We ran r2SCAN on Zr₂Ni₂AlBi intermetallic in I-42d and found that its rms displacement at 298 K (Bi, c) is 0.067 Å and its rms displacement at 298 K (Bi, perpendicular to c) is 0.064 Å.
When Cu3 S2 Se2 Ta1 in Cmm2, orthorhombic is calculated with r2SCAN, the strongest infrared line is 405 cm-1, the strongest infrared line's intensity is 144 km/mol, the total infrared intensity is 323 km/mol and the highest polar longitudinal frequency is 415 cm-1.
When Al2 Ca1 S2 Se2 in Cccm, orthorhombic (at a temperature of 600 K) is calculated with r2SCAN, the median speed (heat carriers along the worst direction) is 1.7 km/s and the median lifetime (heat carriers along the worst direction) is 2.0 ps.
When p-type transport in Cu$_{3}$PO$_{4}$ (copper(I) phosphate) in P-43m, cubic is calculated with HSE06+SOC, the Seebeck coefficient at 300 K (doping 1e+18 per cm³) is 674 μV/K, the Seebeck coefficient at 300 K (doping 1e+19 per cm³) is 476 μV/K, the Seebeck coefficient at 300 K (doping 1e+20 per cm³) is 281 μV/K and the Seebeck coefficient at 300 K (doping 1e+21 per cm³) is 111 μV/K.